Simulation summary

| Compound | Space group | Method | Remark | ω_max(Γ) [cm⁻¹] |
|---|---|---|---|---|
| Ti2SrO5 | #63 | r2SCAN | without LO-TO splitting | 728 |